Computed values

At the r²SCAN+rVV10 level, a Fd-3m ScNi2(100)/I4/mmm Ca4P2O(001) stack (remark: this method failed a lab check: work of separation) shows a work of separation per unit area of 1.89 J m-2.
According to r²SCAN+rVV10, a P42/mnm IrO2(100)/I-42d AgInTe2(110) stack has a shortest nearest-neighbour distance across the interface of 2.17 Å and an interface dipole potential of 0.96 eV.
At the r²SCAN+rVV10 level, P21/c Ba3P14(010) on Fm-3m NaI(100) shows a work of separation per unit area of 0.22 J m-2, a shortest nearest-neighbour distance across the interface of 2.85 Å and an interface dipole potential of 0.42 eV.
According to r2SCAN, In_Si at the graded SiO2/Si(001) interface (1.69×10¹⁴ cm⁻²) (remark: a lone dopant may differ; an idealized interface; this method failed its lab check) has an interfacial segregation energy (Si bulk reference) of -0.32 eV.
At the r²SCAN+rVV10 with HSE06 band edges level, the F-43m CdSe(100)/P-3m1 HfS2(0001) heterojunction shows a band offset VBM(film) − VBM(substrate) of 1.25 eV and a band offset CBM(film) − CBM(substrate) of 0.80 eV.
According to r²SCAN+rVV10 with HSE06 band edges, the P41212 TeO2(110)/R-3m SrUO4(01-12) heterojunction has a band offset VBM(film) − VBM(substrate) of 1.37 eV and a band offset CBM(film) − CBM(substrate) of 2.13 eV.
At the r2SCAN level, amorphous Ho0.5Sr0.5O1.07N0.12 on GaN (remark: a learned potential made the glass) shows a density of the dielectric of 6.211 g/cc and a high-frequency dielectric constant of the insulator of 3.694.
At the r²SCAN with HSE06 band edges level, Ag3Sb on GaN(0001) (remark: this method failed its lab check) shows an n-type Schottky barrier of 0.69 eV and a p-type Schottky barrier of 2.47 eV.